{"formula": "Ta3Nb", "sg": "Fm-3m", "case": "neutral Ta antisite on the Nb site, 32-atom simulation cell, Ta-rich chemical potentials", "xc": "r2SCAN+rVV10", "formation energy [eV]": 0.01}
{"formula": "BiSbSeTe2", "sg": "Cm", "xc": "PBEsol", "shortest distance between two atoms [Å]": 2.866}
{"formula": "InGaTe2", "sg": "P-6m2", "case": "Cd substituting for In, 1 in 8", "xc": "PBE+D3(BJ)", "lattice constant a [Å]": 4.198, "lattice constant c [Å]": 16.57, "mean distance from the doped site to its 4 nearest neighbours [Å]": 2.785, "change in volume per atom [%]": -1.375}
{"formula": "WTiMo2Te8", "sg": "Pm", "xc": "PET-OMat-S (machine-learned potential)", "remark": "doubtful: it includes the strain energy of another functional's geometry", "formation energy [eV/atom]": -0.26}
{"formula": "hafnium indium carbide MAX phase", "sg": "P63/mmc", "case": "neutral interstitial C, calculated in a cell of 32 atoms", "xc": "LDA", "density of states within about 0.4 eV of the Fermi level [states/eV per atom]": 0.359}
{"formula": "cadmium (Cd)", "case": "slab model of the (111) surface, ~13 Å thick, outermost Cd replaced by Sb", "xc": "PBEsol", "remark": "doubtful", "density of states within about 0.2 eV of the Fermi level [states/eV per atom]": 0.453}
{"formula": "HfZr3Mn8", "sg": "P3m1", "xc": "PBEsol", "density [g/cm³]": 8.999, "mean distance to the nearest neighbour [Å]": 2.549, "lattice constant a [Å]": 4.850, "lattice constant c [Å]": 8.077, "mean distance from Zr to its 16 nearest neighbours [Å]": 2.893, "mean distance from Hf to its 16 nearest neighbours [Å]": 2.888}
{"formula": "NbMo", "sg": "R-3m", "xc": "LDA", "density of states within about 0.4 eV of the Fermi level [states/eV per atom]": 0.655}
{"formula": "rock-salt LuBi", "sg": "Fm-3m", "case": "(001) surface, 12.5 Å film", "xc": "PBE", "mean distance to the nearest neighbour [Å]": 3.075, "distance between the film's outermost nuclei [Å]": 9.756, "shortest distance between two atoms [Å]": 3.018}
{"formula": "TiSnS3Se", "sg": "Ima2", "case": "neutral Sn vacancy, 24-atom cell", "xc": "PBEsol", "density of states within about 0.4 eV of the Fermi level [states/eV per atom]": 0.250}
{"formula": "Na5InSe2S2", "sg": "P21", "xc": "MACE-MPA-0 (machine-learned potential)", "formation energy [eV/atom]": -1.02}
{"formula": "MgMn6Al3As3", "sg": "P-6m2", "xc": "PET-OMat-S (machine-learned potential)", "elastic constant C44 [GPa]": 54.75, "highest zone-centre vibration of the computed cell [cm⁻¹]": 393.4, "Poisson's ratio (Hill average)": 0.227, "longitudinal speed of sound in a polycrystal [km/s]": 5.851, "transverse speed of sound in a polycrystal [km/s]": 3.476, "elastic Debye temperature [K]": 471.3}